## hydroxylated α-Al2O3(0001), with 15.3 bridging OH per nm², etch step *Al + *OH + HF(g) + H2O(g) → *Al-F + H2O(g) + H2O(g) (HF turning OH into H2O, with H2O as the proton's relay), 1.37 nm² cell
r2SCAN+rVV10 results
remark: not checked against measurements; a better way to the gas may need less; a surface atom is also pulled from its site
energy change on desorption of both gaseous products: 2.05 eV